rhombohedral Sr₂Au₃Ge [R-3m] was studied in r2SCAN, where its lowest q = 0 optical phonon frequency ν_opt (minus sign if imaginary) equals 33.76 1/cm.
Within LDA, cubic ScAgCuIn [F-43m] is found to have a lowest q = 0 optical phonon frequency ν_opt (minus sign if imaginary) of 109.6 1/cm.
Within r2SCAN, trigonal HfSn₂O₆ [P-31m] (+2.4% [0001] uniaxial strain) is found to have a lowest q = 0 optical phonon frequency ν_opt (minus sign if imaginary) of 107.1 1/cm, a mean clamped-ion dielectric constant of 4.204, a long-wavelength refractive index n∞ averaged over polarisation directions of 2.050 and a Δn (ne − no) of -0.043.
Within rVV10, AgBS2 [C2/c] (-1% biaxial strain in the (001) plane) is found to have a lowest q = 0 optical phonon frequency ν_opt (minus sign if imaginary) of 47.30 1/cm.
Within r2SCAN, rhombohedral Mg₂AlBiO₆ [R3] is found to have a lowest q = 0 optical phonon frequency ν_opt (minus sign if imaginary) of 188.4 1/cm, a mean clamped-ion dielectric constant of 4.001, a long-wavelength refractive index n∞ averaged over polarisation directions of 2.000 and a Δn (ne − no) of -0.146.
Within PBEsol, rhombohedral AISe [R-3m] (+1.5% [1-100] uniaxial strain) is found to have a lowest q = 0 optical phonon frequency ν_opt (minus sign if imaginary) of 44.22 1/cm.
trigonal ordered Cd₀.₅Hg₀.₅Se₀.₂₅Te₀.₇₅ [P3m1] was studied in MACE-MPA-0 (machine-learned potential), where its lowest q = 0 optical phonon frequency ν_opt (minus sign if imaginary) equals 20.68 1/cm.
Within rVV10, monoclinic PdGa₂S₄ [C2/m] is found to have a lowest q = 0 optical phonon frequency ν_opt (minus sign if imaginary) of 27.14 1/cm.
Hf2ZrS2Se4 [C2/m] (-1% biaxial strain in the (001) plane) was studied in PET-OMat-S+D3(BJ) (machine-learned potential), where its lowest q = 0 optical phonon frequency ν_opt (minus sign if imaginary) equals 57.32 1/cm.
Ca2BiSbO6 [C2/m] (on the lattice of Ca2InSbO6) was studied in PBEsol, where its lowest q = 0 optical phonon frequency ν_opt (minus sign if imaginary) equals -83.00 1/cm.
tetragonal AgZn₂AlS₄ [I-42m] was studied in PBEsol, where its lowest q = 0 optical phonon frequency ν_opt (minus sign if imaginary) equals 57.39 1/cm, its mean clamped-ion dielectric constant equals 6.189, its average lattice thermal conductivity at 300 K equals 5.137 W/m·K, its lattice contribution to the c-axis thermal conductivity at 300 K equals 4.646 W/m·K, its average κL at 300 K (isotopically pure) equals 5.211 W/m·K and its long-wavelength refractive index n∞ averaged over polarisation directions equals 2.488.
cubic ZrIrAgIn [F-43m] (in the ZrIrCuIn lattice) was studied in PBEsol, where its lowest q = 0 optical phonon frequency ν_opt (minus sign if imaginary) equals 103.2 1/cm.
Within rVV10, monoclinic ordered Zr₂PSe₁.₅S₀.₅ [Pm] is found to have a lowest q = 0 optical phonon frequency ν_opt (minus sign if imaginary) of 86.60 1/cm.
orthorhombic ordered Sr₂Si₀.₅Ge₀.₅O₄ [F222] (shear strain of +1.5% between the [100] and [001] directions) was studied in PBEsol, where its lowest q = 0 optical phonon frequency ν_opt (minus sign if imaginary) equals 69.75 1/cm.
rhombohedral zinc metagermanate [R32] was studied in r2SCAN, where its lowest q = 0 optical phonon frequency ν_opt (minus sign if imaginary) equals 96.21 1/cm, its average lattice thermal conductivity at 300 K equals 7.813 W/m·K, its κL perpendicular to c at 300 K equals 6.875 W/m·K and its average κL at 300 K (isotopically pure) equals 7.950 W/m·K.
Within PET-OMat-S (machine-learned potential), monoclinic Cu₂HgSnSTe₃ [Cm] (at 4.5 GPa) is found to have a lowest q = 0 optical phonon frequency ν_opt (minus sign if imaginary) of 36.41 1/cm.